Calculated properties

We ran DFT (r2SCAN) on Ru5B2 (space group P63/mmc) and found that its computed band-gap energy is 0.0 eV. When Al2CuSiTe6 (space group I-4, No. 82) is calculated with r2SCAN+rVV10, the computed band-gap energy is 0.7 eV. We ran DFT (r2SCAN) on N4NiWZr (space group P-1, No. 2) and found that its computed band-gap energy is 0.7 eV. When MgNa4O6W (space group C2/c, No. 15) is calculated with hybrid DFT (HSE06), the computed band-gap energy is 5.1 eV.